Computed values

We ran PBEsol on a neutral Cᵢ center in hexagonal yttrium disilicide (24-atom supercell, Y-rich conditions) and found that its E_f is 1.66 eV.
When the (110) surface plane of CaCrO₄ (calcium chromate) (No. 141) (film thickness 7.8 Å) is calculated with PBE (remark: doubtful), the avg. NN distance r_NN is 1.776 Å, the slab thickness between the outermost nuclei is 7.124 Å and the minimum atomic pair distance r_min is 1.645 Å.
When a 2D sheet of Zr₄Se₄Te₃S is calculated with PBEsol, the avg. NN distance r_NN is 2.674 Å, the z_max − z_min of the atomic positions is 3.443 Å, the length of lattice vector a is 7.541 Å, the average bond length from Te to its 3 closest atoms is 2.903 Å and the average bond length from S to its 3 closest atoms is 2.537 Å.
We ran MACE-MPA-0 (machine-learned potential) on Mo₃WPt₆Au₆ intermetallic (No. 107) and found that its incompressibility is 188 GPa.
We ran LDA on Sb substituting for S in RbLiS (P4/nmm) (1 in 8) and found that its total spin magnetic moment of the cell is 1 μB and its maximum site-projected spin moment is 0.249 μB.
When a C(N) center (next to 4 Hf and 2 Ti) in hafnium titanium nitride HfTiN₂ (No. 123) (doped at 1 in 16, biaxially strained by +2% in the (001) plane) is calculated with PBE, the average DOS within approximately ±0.4 eV of the Fermi level is 0.408 states/eV per atom.
We ran LDA on a neutral Co(Pd) center in cobalt palladium silicide Co₃PdSi₄ (No. 146) (pure-element reservoirs, 32-atom supercell) (remark: doubtful: it includes the strain energy of another functional's geometry) and found that its E_f is -0.99 eV.
We ran r2SCAN on Sc3AlInN5 (Cmcm) and found that its mixing energy relative to Sc₃In₂N₅ and Sc₃Al₂N₅ in the I4/mmm structure is 11.33 meV per atom.
When an Al(Zn) center in scandium zinc indium oxide ScZnInO₄ (No. 160) (site fraction 1/4) is calculated with PBEsol (remark: doubtful), the total spin magnetic moment of the cell is 0.189 μB and the maximum site-projected spin moment is 0.035 μB.
When a neutral Ni(Si) center (site 1 of 5) in cobalt nickel silicide Co₄NiSi₁₀ (No. 12) (cell size N_atoms = 45) is calculated with r2SCAN, the average DOS within approximately ±0.4 eV of the Fermi level is 0.292 states/eV per atom.
When the (11-20) surface of Ge7C (P3m1) (9.5 Å film) is calculated with PET-OMat-S (machine-learned potential), the surface energy σ is 0.44 J/m^2.
When the magnesium mercury zinc telluride Mg₂HgZn₂Te₅ (No. 8) is calculated with HSE06@PBE, the computed widest band gap in the vicinity of the Fermi level is 1.207 eV and the computed highest occupied to lowest unoccupied eigenvalue gap is 1.207 eV.
We ran LDA on the (11-20) surface of RuNiAl6 (P-6m2) (8.4 Å film) and found that its avg. NN distance r_NN is 2.428 Å, its slab thickness between the outermost nuclei is 6.704 Å and its minimum atomic pair distance r_min is 2.277 Å.
We ran PET-OMat-S (machine-learned potential) on the (11-20) surface of Ti2Co3Al3 (R3m) (4.1 Å film) and found that its surface energy σ is 1.44 J/m^2.
When Ti₃Ta₂Ru₅ intermetallic (No. 10) is calculated with r2SCAN, the average DOS within approximately ±0.4 eV of the Fermi level is 0.868 states/eV per atom.
We ran LDA on germanium-IV (remark: doubtful) and found that its average DOS within approximately ±0.4 eV of the Fermi level is 0.197 states/eV per atom.
We ran PBEsol on the (100) surface plane of tungsten titanium silicide WTiSi₂ (No. 44) (film thickness 4.6 Å) and found that its avg. NN distance r_NN is 2.519 Å, its slab thickness between the outermost nuclei is 3.174 Å and its minimum atomic pair distance r_min is 2.469 Å.
We ran vdW-DF-cx on the (010) surface plane of tungsten molybdenum carbide WMoC (No. 18) (film thickness 7.8 Å) and found that its average DOS within approximately ±0.2 eV of the Fermi level is 0.668 states/eV per atom.
When In₂SeS (No. 12) is calculated with LAK (remark: doubtful: it includes the strain energy of another functional's geometry), the ΔH_f is -0.69 eV per atom.
We ran LAK on the (110) surface plane of hafnium tin oxide HfSnO₄ (No. 109) (film thickness 7.2 Å) and found that its E_vac − E_CBM is 5.16 eV.
When a neutral Zn(Mg) center in magnesium zinc oxide MgZn₃O₄ (No. 221) (pure-element reservoirs, 32-atom supercell) is calculated with PBE, the E_f is 2.93 eV.
We ran PBEsol on the (101̄0) NiAs-type nickel(II) telluride surface (film thickness 10.3 Å) and found that its avg. NN distance r_NN is 2.577 Å, its slab thickness between the outermost nuclei is 9.068 Å and its minimum atomic pair distance r_min is 2.524 Å.
When the (010) beta-NaFeO2-type lithium indium diselenide surface (film thickness 4.2 Å) is calculated with PBEsol+D3(BJ), the computed band gap E_g is 2.26 eV. Experimentally, bulk LiInSe2 (Pna21) has a band gap of 2.85 eV.
We ran PBEsol on Pt substituting for Cr in spinel CdCr2S4 (Fd-3m) (12.5% Pt) (remark: doubtful: the moment doesn't fit the electron count, so bands are partly filled on this k-mesh) and found that its total spin magnetic moment of the cell is 20.11 μB and its maximum site-projected spin moment is 2.698 μB.